Simulation summary

Crystal; System; Functional; Remark; Stable charge state for E_F from E_V to E_C in GaAs [e]
regular As–As bond carrying 2 additional F atoms, near the Al2O3/As-terminated GaAs(001) interface; depth 1.0 Å in the GaAs, upper As-terminated (001) face against Al2O3, interface 1; HSE; "one site in one model; shallow levels aren't counted; the passivant doesn't stay bonded at the defect; the defect moves or rebonds away from this site"; -2